C replacing N (C_{N}) (next to 1 Ge) in CdGeN₂ in No. 156 (doped with 12.5% carbon) was studied in PBE, where its near-Fermi-level density of states (DOS, window half-width ≈ 0.4 eV) equals 0.197 states/eV per atom.

Within PBE, the (100) surface plane of ZrO₂ in No. 137 (9.0 Å slab) is found to have an electron affinity of 1.99 eV. Experimentally, ZrO2 (phase not stated) has an electron affinity of 2.5 eV.

ordered ZnS₀.₅Se₀.₅ in No. 160 was studied in HSE06@PBE, where its calculated band gap Eg equals 2.37 eV.

In replacing Zn (In_{Zn}) in ordered Mg₀.₅Zn₀.₅Se in No. 156 (substituted fraction x = 1/9) was studied in r2SCAN+D3(BJ)-ATM (remark: doubtful: it includes the strain energy of another functional's geometry), where its energy of substitution equals 1.28 eV.

A freestanding sheet of 2H-WSSe (1L) was studied in r2SCAN (remark: doubtful), where its electron affinity equals 3.44 eV.

Sb replacing Mo (Sb_{Mo}) in 2H-MoSe₂ (substituted fraction x = 1/8) was studied in PBEsol (remark: doubtful: the moment doesn't fit the electron count, so bands are partly filled on this k-mesh), where its total magnetization of the cell equals 0.817 Bohr magnetons and its largest on-site spin moment equals 0.262 Bohr magnetons.

MnS in No. 166 was studied in PBE, where its largest on-site spin moment equals 4.058 Bohr magnetons. When MnS (α, Fm-3m) is measured, the ordered moment is 5 μB (for Mn, low temperature, neutron diffraction).

The (11-20) surface plane of delafossite InCuO₂ (9.9 Å slab) was studied in PBEsol, where its calculated lowest direct bandgap equals 0.287 eV.

Within vdW-DF2, the (101) surface plane of SnCs₂Br₂I₄ in No. 139 (6.8 Å slab) (remark: doubtful: it includes the strain energy of another functional's geometry) is found to have a surface energy per unit area of 0.15 J m⁻².

Within RPBE, ordered Sn₀.₃Ge₀.₄Si₀.₃ in No. 8 is found to have a calculated band gap Eg of 0.00 eV.

HgP₄ in No. 14 was studied in r2SCAN+rVV10, where its volume per atom equals 21.2 Å³ per atom.

HfZr3N4 in Cmmm was studied in SCAN, where its near-Fermi-level density of states (DOS, window half-width ≈ 0.4 eV) equals 0.316 states/eV per atom.